First-principles data

## bare α-Al2O3(0001), surface Al atom (bonded to 3 O, and to Ru of the adsorbate; 0.5 Å above the adsorbate-free surface's top heavy atom) beside intact adsorbed RuCp2, coverage 0.73 per nm²
HSE06 ΔSCF on r²SCAN+rVV10 geometries results
remark: its lab check passed, but had no case like this; its calibration, in a metal, may not carry over
Al 2p3/2 BE (vs. E_vac of the adsorbate-free surface, one-point calibration to experiment): 78.25 eV